{"formula": "amorphous Al2O3 surface with an OH density of 7.2 nm⁻²", "case": "reaction O-H* + Hf(MeCp)2Me(OMe) → O-Hf(MeCp)2Me* + MeOH (Hf(MeCp)2Me(OMe) = methoxo(methyl)bis(methylcyclopentadienyl)hafnium), 2.22 nm² periodic slab model", "xc": "ωB97M-V//r2SCAN+rVV10", "remark": "r2SCAN+rVV10 missed its lab check on barriers; a lower path may exist; one patch of a glass that a learned potential made; the slab has a lower form", "E_TS relative to the separated reactants [eV]": -0.78}
{"formula": "methylated amorphous SiO2 (a model of SiOCH), with 2.8 Si-CH3 and 1.4 OH per nm²", "case": "reaction [C4H12NSi]* + RuCpEt(CO)2 → [C4H12NSi]Ru(C5H5)Et(CO)* + CO (RuCpEt(CO)2 = dicarbonyl(cyclopentadienyl)(ethyl)ruthenium) at a full inhibitor layer of bis(dimethylamino)dimethylsilane (bound by SiMe2(NMe2)2 + H* → SiC4H12N* + C2H7N; 0.7 per nm²), 1.45 nm² cell", "xc": "r2SCAN+rVV10", "remark": "not checked against measurements; from a constrained structure, not a true saddle; one patch of a glass that a learned potential made; the slab may have a lower form", "E_TS relative to the separated reactants [eV]": 1.87, "E_a from the adsorbed state [eV]": 2.53}
{"formula": "organosilicate glass (SiCOH) with two methyl groups to three Si (modelled as Si27C18O45H54)", "case": "reaction Si-CH3 + NH3 → Si-NH2 + CH4 of one molecule with one Si-CH3 bond, mean over 3 typical bonds", "xc": "PBE0-D3(BJ) on r2SCAN+rVV10 geometries", "remark": "barely checked against measurements; the glass is a bond-switching model; probably about 0.2 eV too low, to judge by coupled cluster on molecules", "reaction barrier measured from the free molecule and the empty glass [eV]": 2.33, "reaction barrier measured from the molecule's most stable state beside the bond [eV]": 2.58}
{"formula": "amorphous HfO2 surface with an OH density of 6.7 nm⁻²", "case": "reaction HfCl4 → HfCl3* + Cl* at a full inhibitor layer of butanethiol (bound by BuSH + OH* → C4H9S* + H2O; 3.3 per nm²), less one molecule per cell,, 1.19 nm² periodic slab model", "xc": "rev-vdW-DF2//r2SCAN+rVV10", "remark": "not checked against measurements; one patch of a glass that a learned potential made", "E_TS relative to the separated reactants [eV]": -0.68, "E_a from the adsorbed state [eV]": 0.83, "transition-state energy difference between the inhibited and uninhibited surfaces (inhibited − uninhibited, each at its best site) [eV]": 1.09, "reaction energy with the products still adsorbed, referenced to the separated reactants [eV]": -0.93}
{"formula": "bare molybdenum(110)", "case": "reaction [C4H9S]* + Mo(NMe2)4 → NMe2* + [C4H9S]Mo(NMe2)3 (Mo(NMe2)4 = tetrakis(dimethylamido)molybdenum) at a full inhibitor layer of butanethiol (bound by BuSH → C4H9S* + ½ H2; 5.9 per nm²), 1.54 nm² periodic slab model", "xc": "r2SCAN+rVV10", "remark": "not checked against measurements; an inhibitor lifts off the surface, over an unknown barrier; from a constrained structure, not a true saddle", "E_TS relative to the separated reactants [eV]": 6.56, "E_a from the adsorbed state [eV]": 7.01}
{"formula": "amorphous Al3O3N", "case": "reaction Al-N + H2O → Al-OH + H-N of one molecule with one Al-N bond, at one 1.87 Å bond picked for a low transition state, with the attacked Al bonded to 2 O and 2 N, and the leaving N to 4 Al at angles of 82°, 110° and 156° to the bond", "xc": "PBE0-D3(BJ) on r2SCAN+rVV10 geometries", "remark": "barely checked against measurements; a learned potential made the glass; probably about 0.2 eV too low, to judge by coupled cluster on molecules; the search is unsure in glasses with a metal", "reaction barrier measured from the free molecule and the empty glass [eV]": 0.36}
{"formula": "bare W(110)", "case": "reaction Mo(CO)6 → Mo(CO)5* + CO* at a full inhibitor layer of trimethoxy(propyl)silane (bound by Si(nPr)(OMe)3 → SiC5H13O2* + CH2O* + ½ H2; 2.0 per nm²), less one molecule per cell,, 1.48 nm² cell", "xc": "optB88-vdW//r2SCAN+rVV10", "remark": "not checked against measurements; from a constrained structure, not a true saddle; the reference layer relaxed to a lower form", "E_TS relative to the separated reactants [eV]": -3.88, "transition-state energy difference between the inhibited and uninhibited surfaces (inhibited − uninhibited, each at its best site) [eV]": 0.62}
{"formula": "bare ruthenium(0001)", "case": "reaction [C6H5N]H* + Ru(EtCp)(NC4H4) → [C6H5N]Ru(NC4H4)* + EtCpH (Ru(EtCp)(NC4H4) = (ethylcyclopentadienyl)(pyrrolyl)ruthenium) at a full inhibitor layer of aniline (bound by aniline → C6H6N* + ½ H2; 1.9 per nm²), 1.57 nm² periodic slab model", "xc": "optB88-vdW//r2SCAN+rVV10", "remark": "not checked against measurements; a higher saddle may lie on the way; other bonds change too", "E_TS relative to the separated reactants [eV]": 0.18, "E_a from the adsorbed state [eV]": 1.91}
{"formula": "hydrogenated amorphous silicon carbide (SiC:H) with 42% H (modelled as Si40C44H60)", "case": "reaction Si-C + H2 → Si-H + H-C of one molecule with one Si-C bond, mean over 3 typical bonds", "xc": "r2SCAN+rVV10", "remark": "barely checked against measurements; the glass is a bond-switching model; probably about 0.2 eV too low, to judge by coupled cluster on molecules", "reaction barrier measured from the free molecule and the empty glass [eV]": 2.82, "reaction barrier measured from the molecule's most stable state beside the bond [eV]": 2.80}
{"formula": "a-Si3N4 with 4.3 NH2/nm² and 4.3 NH/nm²", "case": "reaction [C2H3O2]* + Ru(dmpd)2 → dmpd* + [C2H3O2]Ru(dmpd) (Ru(dmpd)2 = bis(2,4-dimethylpentadienyl)ruthenium) at a full inhibitor layer of acetic acid (bound by AcOH + NH2* → C2H3O2* + NH3; 4.3 per nm²), 1.16 nm² periodic slab model", "xc": "HSE06-D3(BJ)//r2SCAN+rVV10", "remark": "not checked against measurements; from a constrained structure, not a true saddle; its edge-sharing tetrahedra may be unusually reactive; one patch of a glass that a learned potential made; the slab has a lower form", "E_TS relative to the separated reactants [eV]": 5.13, "E_a from the adsorbed state [eV]": 5.90}
{"formula": "hydrogenated amorphous silicon carbonitride (SiCN:H) with 21% H (modelled as Si46N32C26H28)", "case": "reaction Si-C + HF → Si-F + H-C of one molecule with one Si-C bond, at one 2.03 Å bond picked for a low transition state, with the attacked Si bonded to 2 N and 2 C, and the leaving C to 4 Si at angles of 112°, 121° and 131° to the bond", "xc": "rev-vdW-DF2 on r2SCAN+rVV10 geometries", "remark": "barely checked against measurements; the glass is a bond-switching model; this glass's gap and easiest reactions may be those of defects; probably about 0.2 eV too low, to judge by coupled cluster on molecules", "reaction barrier measured from the free molecule and the empty glass [eV]": 0.27, "reaction barrier measured from the molecule's most stable state beside the bond [eV]": 0.27}
{"formula": "Mo native oxide, modeled as a-MoO3 with 4.1 OH/nm²", "case": "reaction SiMe3(NMe2) → SiMe3* + NMe2* (SiMe3(NMe2) = (dimethylamino)trimethylsilane), 1.46 nm² periodic slab model", "xc": "HSE06-D3(BJ)//r2SCAN+rVV10", "remark": "r2SCAN+rVV10 missed its lab check on barriers; one patch of a glass that a learned potential made", "E_TS relative to the separated reactants [eV]": 0.38}
{"formula": "amorphous TiO2 with 4.1 OH per nm²", "case": "reaction O-[C5H13O2Si]* + MoO2Cl2 → O-MoOCl2(O[C5H13O2Si])* at a full inhibitor layer of trimethoxy(propyl)silane (bound by Si(nPr)(OMe)3 + H* → SiC5H13O2* + CH4O; 2.0 per nm²), 1.46 nm² cell", "xc": "ωB97M-V//r2SCAN+rVV10", "remark": "not checked against measurements; an unconfirmed saddle; one patch of a glass that a learned potential made", "E_TS relative to the separated reactants [eV]": 0.68, "E_a from the adsorbed state [eV]": 2.05}
{"formula": "bare TiN(100) surface", "case": "reaction [C6H6N]* + RuCp2 → C5H5* + [C6H6N]Ru(C5H5) (RuCp2 = bis(cyclopentadienyl)ruthenium) at a full inhibitor layer of aniline (bound by aniline → C6H6N* + ½ H2; 4.5 per nm²), less one molecule per cell,, 1.78 nm² periodic slab model", "xc": "r2SCAN+rVV10", "remark": "not checked against measurements; from a constrained structure, not a true saddle", "E_TS relative to the separated reactants [eV]": 3.87, "E_a from the adsorbed state [eV]": 5.22}
{"formula": "Cu2O(100) with 5.6 bridging OH per nm² (a model of copper's native oxide)", "case": "reaction O-H* + Hf(NMe2)4 → O-Hf(NMe2)3* + HNMe2 (Hf(NMe2)4 = tetrakis(dimethylamido)hafnium) at a full inhibitor layer of 3-hexyne (bound by hexyne + H* → C6H11*; 2.8 per nm²), 1.43 nm² cell", "xc": "rev-vdW-DF2//r2SCAN+rVV10", "remark": "not checked against measurements", "E_TS relative to the separated reactants [eV]": 1.60, "E_a from the adsorbed state [eV]": 2.09, "reaction energy with the products still adsorbed, referenced to the separated reactants [eV]": 1.63, "reaction energy to the fully separated products, referenced to the separated reactants [eV]": 0.81}
{"formula": "bare copper(111)", "case": "reaction [C2H3O2]* + Hf(NEtMe)4 → NEtMe* + [C2H3O2]Hf(NEtMe)3* (Hf(NEtMe)4 = tetrakis(ethylmethylamido)hafnium) at a full inhibitor layer of acetic acid (bound by AcOH → C2H3O2* + ½ H2; 6.7 per nm²), less one molecule per cell,, 1.48 nm² periodic slab model", "xc": "optB88-vdW//r2SCAN+rVV10", "remark": "not checked against measurements; an unconfirmed saddle", "E_TS relative to the separated reactants [eV]": 0.68, "E_a from the adsorbed state [eV]": 1.66}
{"formula": "w-CoO(0001) with a bridging OH density of 5.7 × 10¹⁴ cm⁻² (Co native oxide model)", "case": "reaction MoCl5 → MoCl5* (between the inhibitors) at a full inhibitor layer of aniline (bound by aniline + OH* → C6H6N* + H2O; 3.6 per nm²), 1.40 nm² periodic slab model", "xc": "optB88-vdW//r2SCAN+rVV10", "remark": "not checked against measurements; its electronic state is in doubt; the top may be a constrained point on the way into the layer; this method nearly closes the oxide's gap", "E_TS relative to the separated reactants [eV]": -1.24}
{"formula": "bare C54-TiSi2(001)", "case": "reaction HfCl4 → HfCl3* + Cl* at a full inhibitor layer of acetylacetone (enol) (bound by Hacac → C5H7O2* + H*; 2.6 per nm²), less one molecule per cell,, 1.57 nm² cell", "xc": "r2SCAN+rVV10", "remark": "not checked against measurements; from a constrained structure, not a true saddle; the slab has a lower form", "E_TS relative to the separated reactants [eV]": -2.66, "E_a from the adsorbed state [eV]": 0.34, "transition-state energy difference between the inhibited and uninhibited surfaces (inhibited − uninhibited, each at its best site) [eV]": 0.74}
{"formula": "amorphous silicon oxyfluoride (SiOF) whose F atomic fraction is 7% (represented by Si36F8O68)", "case": "reaction Si-O + HF → Si-F + H-O of one molecule with one Si-O bond, lowest obtained in a survey of bonds of the same type", "xc": "r2SCAN+rVV10", "remark": "barely checked against measurements; the glass is a bond-switching model; probably about 0.2 eV too low, to judge by coupled cluster on molecules; the attacked bond doesn't fully break", "reaction barrier measured from the free molecule and the empty glass [eV]": 0.57}
{"formula": "amorphous Ta2O5 surface with an OH density of 4.7 nm⁻²", "case": "reaction O-H* + Mo(NtBu)2(NMe2)2 → O-Mo(NtBu)(NHtBu)(NMe2)2* (Mo(NtBu)2(NMe2)2 = bis(tert-butylimido)bis(dimethylamido)molybdenum), 1.27 nm² periodic slab model", "xc": "optB88-vdW//r2SCAN+rVV10", "remark": "r2SCAN+rVV10 missed its lab check on barriers; crowded by its periodic images; one patch of a glass that a learned potential made; the slab has a lower form", "E_TS relative to the separated reactants [eV]": -1.42}
{"formula": "hydroxylated monoclinic ZrO2(-111), with 4.5 bridging OH per nm²", "case": "reaction Ru(tmm)(CO)3 → Ru(tmm)(CO)2* + CO (Ru(tmm)(CO)3 = tricarbonyl(trimethylenemethane)ruthenium) at a full inhibitor layer of (dimethylamino)trimethylsilane (bound by SiMe3(NMe2) + H* → SiC3H9* + C2H7N; 3.0 per nm²), less one molecule per cell,, 1.33 nm² cell", "xc": "ωB97M-V//r2SCAN+rVV10", "remark": "not checked against measurements; an unconfirmed saddle", "E_TS relative to the separated reactants [eV]": 0.82, "E_a from the adsorbed state [eV]": 1.69, "transition-state energy difference between the inhibited and uninhibited surfaces (inhibited − uninhibited, each at its best site) [eV]": 0.14}